First-principles data

Q: What does r2SCAN+rVV10 give for wurtzite AlN with Mg and Zr substituting for 25% and 25% of all cations, respectively, and confined to every second (0001) plane (no external stress, supercell composition Al24Mg12Zr12N48)?
A: The effective coordination number of Mg is 3.8, the mean bond length of Mg is 2.028 Å, the effective coordination number of Al is 3.8, the mean bond length of Al is 1.936 Å, the effective coordination number of Zr is 3.9 and the mean bond length of Zr is 2.040 Å.